Simulation summary

formula; symmetry; theory; B0 [GPa]
BaNiO₂; Cmcm; r2SCAN+U; 85
BaSr(SO4)2; P-3m1; r2SCAN; 53
Fe₄CoSiB₂; I4/mcm; r2SCAN; 208
Mn₂O₃Br; Pnma; r2SCAN+U; 95
Ti₃Mo; Immm; r2SCAN; 135
La₄PTe₃; I4/mmm; r2SCAN+rVV10; 63
CrTi₃S₈; R3̄m; r2SCAN+rVV10; 39
AgGaSnSe₄; I4̄; r2SCAN+rVV10; 34
Sr₂Pd₆Sb₃; P6̄2m; r2SCAN; 83
Mg₆NiCoO₈; P4/mmm; r2SCAN+U; 175
La₄PdGa₃; Pmm2; r2SCAN; 54
Nb2V3As2; C2/m; r2SCAN; 185